Calculated properties

1. W2TiSiC4 [P3m1, #156], +2% (0001) biaxial strain: HISS calculated band-gap energy 0.00 eV
2. Hg3S2Se [C2/c], on the lattice of Pb3S2Se: PET-OMat-S (machine-learned potential) (remark: without LO-TO splitting) ω_max(Γ) 318 cm⁻¹